Calculated properties

B20 NiSi in P213 by r2SCAN => DOS near E_F (about ±0.4 eV) 0.329 states/eV per atom